## TiNb2VN4 (Pmm2)
GGA-PBEsol results
remark: without LO-TO splitting
ω_max(Γ): 693 cm-1